DFT results

Ta2W2Mo in C2/m / r2SCAN / density of states within about 0.2 eV of the Fermi energy 0.499 states/eV per atom
ordered TaW0.5Mo0.5C2 in P3m1 / HSE06 / density of states within about 0.2 eV of the Fermi energy 0.515 states/eV per atom
Cu2CrBr6 in R-3, in the Cu2MoBr6 lattice / rVV10 / density of states within about 0.2 eV of the Fermi energy 1.083 states/eV per atom / spin polarization near the Fermi level 68.32 % / largest local spin magnetic moment μ_spin 2.792 μ_B
Sc3AsS2 in P-3m1 / rev-vdW-DF2 / density of states within about 0.2 eV of the Fermi energy 0.448 states/eV per atom
PtAg3 in Pm-3m / LDA (VWN) / density of states within about 0.2 eV of the Fermi energy 0.343 states/eV per atom / average band velocity magnitude at EF 8.424 10⁵ m/s
SrAu2PdGe in Imm2 / LDA / density of states within about 0.2 eV of the Fermi energy 0.455 states/eV per atom
CaPtBN in P4/nmm, in the CaNiBN lattice / PBEsol / density of states within about 0.2 eV of the Fermi energy 0.115 states/eV per atom
AuBiOTe in Cmme, under 1.5 GPa pressure / PBEsol+D3(BJ) / density of states within about 0.2 eV of the Fermi energy 0.025 states/eV per atom